Simulation summary

3C-carborundum in F-43m, interstitial Ti atom, charge +4, no free-carrier scattering, 1e20 defects/cm³ by PBEsol (partly with r2SCAN force constants) + T-matrix and Boltzmann transport (remark: the same calculation in r2SCAN missed its lab check on dopants that give free carriers; the defect's scattering is probably a little low; from a small supercell, whose images affect the defect strongly) → average rate of phonon scattering by defects at 2 THz 0.39 ns⁻¹, average rate of phonon scattering by defects at 3 THz 2.4 ns⁻¹, average rate of phonon scattering by defects at 4 THz 9.5 ns⁻¹, average rate of phonon scattering by defects at 6 THz 81 ns⁻¹, average rate of phonon scattering by defects at 8 THz 240 ns⁻¹, average rate of phonon scattering by defects at 12 THz 220 ns⁻¹